First-principles data

ZrPtGe [P6_3mc] was studied in SOGGA, where its density of states within about 0.2 eV of the Fermi level equals 0.261 states/eV per atom.
Ag2CuIn [I4/mmm] (on the lattice of Pd2CuIn) was studied in DFT (PBEsol), where its density of states within about 0.2 eV of the Fermi level equals 0.249 states/eV per atom, its mean Fermi velocity equals 13.80 10⁵ m/s, its Drude plasma energy (mean over directions) equals 9.144 eV, its Drude plasma energy (in the basal plane) equals 8.996 eV, its Drude plasma energy (along c) equals 9.435 eV and its resistivity times mean free path, ρλ (mean over directions) equals 8.124 10⁻¹⁶ Ω m².
SnPt2S4Se2 [P3m1] (+1.5% uniaxial strain along [1-100]) was studied in rVV10, where its energy relative to the unstrained cell equals 1.802 meV/atom and its uniaxial stress, positive in tension equals 1.820 GPa.
Within DFT (PBEsol), ScZnCoGa [F-43m] is found to have a resistivity at 300 K of 45.0 μΩ cm.
Within DFT (PBEsol), Ag4Sn [C2/m] is found to have a volume of 17.8 Å³ per atom.
Cu2SnSeTe2 [Cmc2_1] was studied in BEEF-vdW (remark: doubtful: it includes the strain energy of another functional's geometry), where its formation energy equals -0.15 eV per atom.
Within DFT (PBEsol), α-Sn [Fd-3m] is found to have a density of states within about 0.2 eV of the Fermi level of 0.068 states/eV per atom.
RhZnSn [F-43m] (on the lattice of AgZnSn) was studied in DFT (r2SCAN), where its mean distance to the nearest neighbour equals 2.747 Å and its mean distance from the Rh site to its 8 nearest neighbours equals 2.747 Å.
Cd2GeSe4 [I-42m] (+2.4% biaxial strain in the (001) plane, other dimensions held) was studied in hybrid DFT (HSE06), where its calculated band gap equals 2.16 eV.
Within DFT (PBEsol), Ta6NiPt3 [Amm2] (+0.75% biaxial strain in the (100) plane) is found to have a density of states within about 0.2 eV of the Fermi level of 0.778 states/eV per atom, an energy relative to the unstrained cell of 2.299 meV/atom and a mean in-plane stress, positive in tension of 2.899 GPa.
Sr2MgSb2 [Cmc2_1] (-2.4% uniaxial strain along [001], other dimensions held) was studied in hybrid DFT (HSE06), where its calculated smallest direct gap equals 1.548 eV, its energy relative to the unstrained cell equals 2.339 meV/atom and its uniaxial stress, positive in tension equals -0.907 GPa.
Within DFT (r2SCAN), Ca3ZnO4 [Cmmm] (-2.4% uniaxial strain along [001]) is found to have a volume of 12.6 Å³ per atom.